Simulation summary

The (010) surface of monoclinic CuAgS2 (P2_1/c) (d_slab = 7.2 Å) was studied in GGA-PBEsol, where its electronic density of states near the Fermi level (within about 0.2 eV) equals 0.566 states/eV per atom.
orthorhombic Cu4LiNa3O4 (Imm2) was studied in GGA-PBEsol, where its electron band mass equals 0.63 m_0.
An isolated sheet of rhombohedral SnGe3I8 (R-3m) (layer number N = 1) was studied in LDA, where its electron affinity (EA) equals 3.85 eV.
Within PBE+D3, an isolated sheet of tetragonal SnBaF4 (P4/nmm) (layer number N = 1) is found to have a cleavage energy Ecl of 0.29 J/m².